Computed values

intermetallic Ti3Ni4 (space group R-3, #148), (11-20) facet, a half layer of Ni termination above Ti by DFT-r2SCAN => work function φ 4.15 eV
Ba3In2Al3 (space group P63/mmc), (0001) surface, ending in half a plane of Ba over In by DFT-r2SCAN => work function φ 2.43 eV
Pr3AlN (space group Pm-3m), (111) surface, ending in Pr3Al over N by r²SCAN+rVV10 => work function φ 3.30 eV
Zn2Sn2AsP3 (space group C2, #5), (110) facet, a half layer of Zn termination above P by DFT-r2SCAN => work function φ 5.02 eV
V8Mn (space group I4/mmm), (110) surface, ending in 3 V over V2Mn by DFT-r2SCAN => work function φ 4.70 eV
intermetallic Ni2Pt7 (space group P-31m, #162), (0001) facet, 3 Pt termination above Ni2Pt by DFT-r2SCAN => work function φ 5.27 eV
zirconium iron germanide Zr2Fe3Ge (space group P63/mmc, #194), (0001) facet, Zr termination above 3 Fe by DFT-r2SCAN => work function φ 2.64 eV
Ti3TaN4 (space group Pm-3m), (110) surface, ending in half a plane of Ti2N2 over TiTaN2 by DFT-r2SCAN => work function φ 2.98 eV
Ti4SiN3 (space group P63/mmc, #194), (10-10) facet, Si (out of Ti2SiN2) termination above 2 Ti (out of Ti4N2), 2 N (out of Ti2SiN2), Ti2Si (out of Ti2SiN2), Ti2N2 (out of Ti4N2), Ti2N2 (out of Ti2SiN2) and Ti2SiN2 by DFT-r2SCAN => work function φ 3.22 eV
Fe14CoGe (space group Cmmm), (111) surface, ending in Fe7Co over Fe7Ge by DFT-r2SCAN => work function φ 4.88 eV
Y5Pt3 (space group P63/mcm), (10-10) surface, ending in YPt over Y by DFT-r2SCAN => work function φ 3.13 eV
intermetallic CoPd2Pt (space group P4mm, #99), (100) facet, CoPd termination above PdPt by DFT-r2SCAN => work function φ 4.46 eV
terbium aluminum silicide Tb2Al3Si2 (space group C2/m, #12), (001) facet, Si termination above Tb by DFT-r2SCAN => work function φ 3.73 eV
Ti4Al2CN (space group P-3m1, #164), (10-11) facet, Al termination above Ti and N by DFT-r2SCAN => work function φ 4.04 eV
Heusler ScCu2In (space group Fm-3m), (110) surface, ending in ScCu2In over ScCu2In by DFT-r2SCAN => work function φ 4.05 eV
scandium manganese germanide ScMn6Ge6 (space group P6/mmm, #191), (10-11) facet, 2 Ge termination above 3 Mn by DFT-r2SCAN => work function φ 4.57 eV